Simulation summary

CaMg₂Bi₂ (0001) surface (space group P3̄m1), film thickness 7.6 Å / DFT-PBEsol / surface energy 0.56 J/m2
InAl₅ (0 1 0) surface (space group C2/m), film thickness 18.2 Å / DFT (LDA) (remark: doubtful: it includes the strain energy of another functional's geometry) / surface energy 1.01 J/m2
Ru2CoNi3Al6 (space group Cmmm), (010) surface, 18.7 Å film / SevenNet-l3i5 (machine-learned potential) / surface energy 1.67 J/m2
LiSbSe₂ (0 1 0) surface (space group Cm), film thickness 5.6 Å / DFT (LDA) / surface energy 0.26 J/m2
bcc W (1 1 0) surface, film thickness 8.9 Å / DFT-PBE (remark: doubtful: it includes the strain energy of another functional's geometry) / surface energy 3.34 J/m2 [experiment: W (Im-3m): mean surface energy = 2.765 J/m²]
TaMoN (1 0 0) surface (space group P4/nmm), film thickness 7.7 Å / DFT-PBE / surface energy 3.12 J/m2
Li2HOI (space group Pnma), (001) surface, 9.7 Å film / DFT-r2SCAN / surface energy 0.24 J/m2
Ga₂AsSb (112̄0) surface (space group R3m), film thickness 6.3 Å / PET-MAD-S 1.6 (machine-learned potential) / surface energy 0.60 J/m2